DFT results

Calculations on monoclinic TiBaAs₂O₈ (#12) with PBEsol yield a theoretical largest energy gap near the Fermi level of 2.547 eV and a theoretical highest occupied to lowest unoccupied eigenvalue gap of 2.547 eV. With r2SCAN, we obtain for a film, in (100) orientation, of intermetallic Cr₄Ru (approx. thickness: 10 Å, orientation: {210} (parent cubic basis)) a theoretical energy band gap of 0.00 eV. Calculations on a neutral F vacancy (next to 1 Ni and 1 Y) in Y2NiF8 (C2/m) (33-atom cell) with PBEsol yield a total spin moment ms of the cell of 5 μ_B and a largest on-site spin moment of 1.562 μ_B. Calculations on monoclinic Pb₂GeTe₂Se (#15) with WC (remark: doubtful: it includes the strain energy of another functional's geometry) yield an enthalpy of formation of -0.30 eV/atom. Calculations on a neutral Zr-on-Cr antisite in C15 ZrCr2 (Fd-3m) (24-atom cell, Cr-rich) with r2SCAN (remark: doubtful) yield a defect formation energy of 0.57 eV. Calculations on orthorhombic Al₃NiPt₂TiHf₂ (#38) with BLYP yield an average DOS within approximately ±0.4 eV of the Fermi level of 0.538 states/eV per atom. Calculations on monoclinic lithium calcium ruthenium oxide (LiCa₂RuO₆) (#14) with BLYP yield an average DOS within approximately ±0.4 eV of the Fermi level of 0.445 states/eV per atom, a spin polarization near EF of 41.51 % and a largest on-site spin moment of 0.616 μ_B. With TM, we obtain for a Cr substitutional on Hf (Cr_Hf) in Th3P4-type Hf₃N₄ (1 of 12 replaced) (remark: doubtful: it includes the strain energy of another functional's geometry) a ΔE_sub of 4.58 eV.